Q: What does HSE06 give for Cl on O's site next to a vacancy of O in monoclinic ZrO2 (P21/c) (charge 0, spin 1/2, on the O site with 3 Zr at a mean 2.09 Å and the O site with 3 Zr at a mean 2.09 Å, about C1 symmetry, nucleus: Zr with 7 O at 2.07 to 2.27 Å, 3.09 Å from the atom with the most spin) (remark: not checked against measurements)?
A: The C_Q(⁹¹Zr) is -10.1 MHz and the nuclear quadrupole coupling asymmetry η is 0.54.